Calculated properties

When silicon calcium yttrium oxynitride glass (Ca/(Si+Ca+Y) = 0.17, Y/(Si+Ca+Y) = 0.11, N/(N+O) = 0.33) is calculated with r2SCAN+rVV10 (remark: a learned potential made the glass), the mean Born charge (Ca) is 2.38 e, the mean Born charge (N) is -2.20 e, the mean Born charge (O) is -1.89 e, the mean Born charge (Si) is 3.10 e and the mean Born charge (Y) is 3.59 e.

When Ta₀.₅₈Pb₀.₃₆Nb₀.₀₆O₁.₉₆ glass is calculated with r2SCAN+rVV10 (remark: a learned potential made the glass; this method failed its lab check; its conductivities tend to be low), the Allen-Feldman thermal conductivity at 300 K is 0.518 W/(m K) and the thermal diffusivity at 300 K is 0.251 mm²/s.